DFT results

In2NAs(11-20) slab [#156], slab thickness = 3.9 Å by PBEsol -> surface energy 0.32 J/m²
Mg2Zn(101) slab [#139], slab thickness = 9.3 Å by PET-OMAD-S (machine-learned potential) -> surface energy 0.90 J/m²
Ta4NbC5 [C2/m], (100) surface, 4.6 Å film by vdW-DF-C09 (remark: doubtful: it includes the strain energy of another functional's geometry) -> surface energy 4.21 J/m²
Sn2SSe [Pmn21], (100) surface, 4.1 Å film by r2SCAN (remark: doubtful: it includes the strain energy of another functional's geometry) -> surface energy 0.21 J/m²
ordered NbAs0.5P0.5(010) slab [#44], slab thickness = 5.1 Å by PBEsol -> surface energy 2.79 J/m²
TlSe [I4/mcm], (101) surface, 10.3 Å film by PET-OMAD-S (machine-learned potential) -> surface energy 0.33 J/m²
CoNiGeSi(001) slab [#11], slab thickness = 17.6 Å by PBE (remark: doubtful: it includes the strain energy of another functional's geometry) -> surface energy 1.66 J/m²
rutile VO2(001) slab [#136], slab thickness = 4.3 Å by PBEsol (remark: doubtful: it includes the strain energy of another functional's geometry) -> surface energy 1.61 J/m²